Computed values

When stannite ZnAg2SiS4 is calculated with DFT (PBEsol), the lowest zone-center optical phonon frequency (negative if imaginary) is 50.22 1/cm.

We ran hybrid DFT (HSE06) on LaCr2Si2C (P4/mmm) (-0.5% uniaxial strain along [001]) and found that its lowest zone-center optical phonon frequency (negative if imaginary) is 170.4 1/cm.